InNi2Sn [No. 25], neutral Sn-on-In antisite defect (next to 1 In, 6 Ni and 2 Sn), periodic cell with 24 atoms
functional: r2SCAN+SOC
density of states within about 0.4 eV of the Fermi level: 0.492 states/eV per atom

La2NiPdPt8 [No. 187]
functional: PBEsol
volume: 17.8 Å³ per atom

Fr2Se [Fm-3m], (110) surface, 6.0 Å film
functional: HSE06
calculated band gap: 1.93 eV

BiCoZr [No. 216]
functional: r²SCAN
volume: 19.7 Å³ per atom

Nb3O10V [No. 6]
functional: HSE06+D3
mean distance from V to its nearest neighbour: 1.631 Å
mean distance from Nb to its nearest neighbour: 1.719 Å

MgIn2Po4 [I-4]
functional: SG4
calculated gap between filled and empty levels: 0.137 eV

HfPt4S4Se6 [No. 12], two-dimensional (2D) nanosheet, number of layers: 1
functional: r2SCAN+D3(BJ)
formation energy: -0.63 eV per atom

Ge2PdPt5Si [No. 38]
functional: HSE12s
remark: doubtful: the k-mesh, or the interpolation on it, may be too coarse
density of states within about 0.2 eV of the Fermi level: 0.190 states/eV per atom

NiPd3Au3Al [C2/c]
functional: PBEsol
formation energy: -0.30 eV per atom

GeNb3Si2Zr3 [No. 189]
functional: r²SCAN
formation energy: -0.53 eV per atom

Al2Au2Zn [No. 59], (100) face, thickness t = 10.7 Å
functional: optB88-vdW
density of states within about 0.2 eV of the Fermi level: 0.300 states/eV per atom

BaGaIrSr [No. 160], (11-20) face, thickness t = 8.7 Å
functional: r²SCAN
surface energy: 0.59 J/m²

ordered KI0.5Cl0.5 [No. 123]
functional: PBEsol
volume: 37.2 Å³ per atom

cubic perovskite BaMoO3, substitutional Se on the Mo site, doped with 12.5% selenium
functional: PBEsol+DMFT
largest lasting moment of a d shell in the paramagnet: 1.310 μB
largest instantaneous moment of a d shell: 2.071 μB

α-Sn
functional: LDA
density of states within about 0.4 eV of the Fermi level: 0.097 states/eV per atom

Ga2MgY2 [No. 127], (100) face, thickness t = 7.3 Å
functional: r²SCAN
remark: doubtful
density of states within about 0.2 eV of the Fermi level: 0.913 states/eV per atom